Simulation summary

PET-OMat-S (machine-learned potential) predicts that tetragonal MoNi₅Al₄ [No. 123] ((001)-plane biaxial strain: +0.5%) has an energy relative to the unstrained cell of 0.209 meV/atom and a mean in-plane stress, positive in tension of 0.552 GPa.

LDA gives MgPb3Sn2Se6 [P3m1] (-1% uniaxial strain along [11-20]) an energy relative to the unstrained cell of 0.551 meV/atom and a uniaxial stress, positive in tension of -0.695 GPa.

PBEsol gives tetragonal TiAu₂ [No. 139] ((110)-plane biaxial strain: +0.75%) (remark: doubtful) an energy relative to the unstrained cell of 1.836 meV/atom.

PET-OMAD-S (machine-learned potential) gives orthorhombic In₃As₂Sb [No. 71] (ε_biax = +3% in the (001) plane, all other strains zero) an energy relative to the unstrained cell of 16.08 meV/atom and a mean in-plane stress, positive in tension of 3.296 GPa.